First-principles data

According to DFT-r2SCAN, a Ga atom (bonded to 4 O at 1.81 to 1.86 Å) in a-InGaZnO4 model prepared by cooling at 270 K/ps (defect-free, quenched sample 6) (remark: such values missed their lab check; a learned potential made the glass) has a ⁷¹Ga NMR quadrupolar coupling parameter C_Q of 15.3 MHz and a ηQ of 0.36.